{"compound": "Ga2SnV5", "space_group": "Fmmm, orthorhombic", "method": "DFT (PBE)", "max. atomic spin moment ms [Bohr magnetons]": 0.000}